First-principles data

formula & case & method & remark & result \\
\hline
amorphous SiO$_{2}$ bearing 4.1 OH groups per square nanometer & N atom (in C2H6NSn; bonded to 2 C and Sn) of the adsorbed product of the step O-H* + (O)2Sn(NMe2)2* → (O)3Sn(NMe2)* + HNMe2 (earlier: Sn(NMe2)4 binds at O-H and loses NMe2 as HNMe2, then the grafted group loses NMe2 as HNMe2 to another O-H), adsorbate coverage of 0.69 per nm² & PBEsol ΔSCF on r2SCAN+rVV10 geometries & its lab check passed, but had no case like this; one small patch, and a learned potential made the glass; the surface is metastable, as it has a lower form; the product may have lower forms & core-level N 1s binding energy (from the vacuum level of the adsorbate-free surface, calibrated to one measured line) 404.51 eV \\
amorphous Si3N4 with 4.3 NH2 and 4.3 NH per nm² & surface N atom (bonded to H and Si, and to C of the adsorbate; 0.4 Å below the adsorbate-free surface's top heavy atom) beside reacted MeCHO (inserted into a surface Si-N bond), coverage 0.86 per nm² & HSE06 ΔSCF on r2SCAN+rVV10 geometries & its lab check passed, but had no case like this; one small patch, and a learned potential made the glass; the surface is metastable, as it has a lower form; other products may be lower & core-level N 1s binding energy (from the vacuum level of the adsorbate-free surface, calibrated to one measured line) 402.16 eV; core-level N 1s binding-energy shift (relative to the substrate's own line) 1.09 eV \\